## pristine Cu(111), C atom (bonded to 3 H and C; one of 4 alike) of intact adsorbed SiH2(NEt2)2, coverage 0.67 per nm²
r²SCAN+rVV10 results
bond length C-H: 1.09 Å
bond length C-C: 1.52 Å
height above the adsorbate-free surface's top heavy atom: 4.9 Å

## bare β-Si3N4(10-10), C atom (bonded to 3 H and C) of intact adsorbed EtOH, coverage 0.76 per nm²
r²SCAN+rVV10 results
remark: a bond of the surface opens
bond length C-H: 1.09 Å
bond length C-C: 1.50 Å
height above the adsorbate-free surface's top heavy atom: 2.8 Å

## clean GaN(10-10), C atom (in CH3; bonded to 3 H, and to Ga of the surface) of reacted AlMe2(OiPr) (split into C4H10AlO (on Ga and N) and CH3 (on Ga)), coverage 1.01 per nm²
r²SCAN+rVV10 results
remark: other products may be lower
bond length C-H: 1.09 Å
bond length C-Ga (to the surface): 1.97 Å
height above the adsorbate-free surface's top heavy atom: 2.0 Å

## AlN(10-10), with one NH2 on each top Al and one H on each top N, C atom (in C5H7O2, which has no bond to the surface; bonded to H and 2 C) of reacted acetylacetone (enol) (split into C5H7O2 (with no bond to the surface) and H (on N)), coverage 1.08 per nm²
r²SCAN+rVV10 results
remark: other products may be lower
bond length C-H: 1.08 Å
shortest bond length C-C: 1.40 Å
longest bond length C-C: 1.42 Å
height above the adsorbate-free surface's top heavy atom: 2.6 Å

## hydroxylated monoclinic HfO2(-111), with 2.3 terminal OH and 2.3 bridging OH per nm², C atom (bonded to H, 2 C and Hf; one of 10 alike) of intact adsorbed HfCp2Cl2, coverage 0.76 per nm²
r²SCAN+rVV10 results
bond length C-H: 1.08 Å
shortest bond length C-C: 1.41 Å
longest bond length C-C: 1.42 Å
bond length C-Hf: 2.52 Å
height above the adsorbate-free surface's top heavy atom: 3.1 Å

## bare, unpassivated NiSi(010) (space group No. 62, Pnma setting, b shortest), C atom (bonded to 3 H and C; one of 8 alike) of intact adsorbed Ti(OiPr)4, coverage 0.44 per nm²
r²SCAN+rVV10 results
remark: the thin slab distorts; the surface is metastable, as it has a lower form; partly dissociated, with a bond stretched by over 18%
bond length C-H: 1.09 Å
bond length C-C: 1.51 Å
height above the adsorbate-free surface's top heavy atom: 3.4 Å

## bare monoclinic-phase ZrO₂ (-111) substrate, C atom (in C3H9OSi; bonded to 3 H and Si; one of 3 alike) of reacted SiMe3(OH) (split into C3H9OSi (on Zr) and H (on O)), coverage 0.75 per nm²
r²SCAN+rVV10 results
remark: other products may be lower
bond length C-H: 1.09 Å
bond length C-Si: 1.87 Å
height above the adsorbate-free surface's top heavy atom: 3.4 Å

## OH-terminated α-cristobalite SiO₂(101) bearing 4.9 single Si–OH groups per square nanometer, C atom (in a molecule with no bond to the surface; bonded to 2 H, C and S; one of 2 alike) of intact adsorbed Et2S, coverage 0.61 per nm²
r²SCAN+rVV10 results
bond length C-H: 1.09 Å
bond length C-C: 1.52 Å
bond length C-S: 1.82 Å
height above the adsorbate-free surface's top heavy atom: 1.6 Å

## am-InGaZnO₄ with a surface OH concentration of 6.9 per nm², C atom (in C6H15O3Ti; bonded to 3 H and C; one of 4 alike) of the adsorbed product of the step O-Ti(OiPr)3* + H2O → O-Ti(OH)(OiPr)2* + iPrOH (earlier: Ti(OiPr)4 binds at O-H and loses OiPr as iPrOH), coverage 0.86 per nm²
r²SCAN+rVV10 results
remark: one small patch, and a learned potential made the glass; the surface is metastable, as it has a lower form; the product may have lower forms
bond length C-H: 1.09 Å
bond length C-C: 1.52 Å
height above the adsorbate-free surface's top heavy atom: 2.4 Å